With r²SCAN, we obtain for lithium magnesium tin phosphide (Li2Mg3SnP4) (I-42m, no. 121) a volume per atom of 21 Å^3/atom.

Calculations on lead titanium oxide (Pb2TiO4) (P4_2/mbc, no. 135) with r²SCAN yield a mass density of 7.68 g cm⁻³, an E_hull (compound itself excluded from the hull) of 20 meV atom⁻¹ and a cohesive energy of 5.25 eV atom⁻¹.